gas-phase reaction Al(N(CH3)2)2(dmap) → Al(N(CH3)2)(dmap) + N(CH3)2, dmap: 1-dimethylamino-2-propoxide; a collision-limit estimate on ωB97M(2)//PBE0-D3(BJ) with Lindemann falloff (remark: not checked against measurements); log10 of an upper bound on the rate constant in s⁻¹ (300 °C, in 100 Pa of N2) -16.1